Simulation summary

## ScPdAg(0 1 0) (Cmcm), 13.7 Å slab
MS-B86bl results
remark: doubtful: it includes the strain energy of another functional's geometry
E_surf: 1.65 J/m2